DFT results

compound & symmetry & method & ρ(300 K) for 8 nm × 8 nm wire [μΩ-cm] \\
\hline
orthorhombic scandium lead sulfide (Sc$_3$PbS) & Pnma & DFT (PBEsol) & 166.2 \\
Co$_{2}$Ge$_{2}$Ho & I4/mmm & DFT (PBEsol) & 20.2 \\